First-principles data

Compound	Symmetry	Theory	Computed Eg [eV]
K2Ba2Ta3O10	I4/mmm	r2SCAN	0.00
titanium tin carbide MAX phase	-	r2SCAN	0.00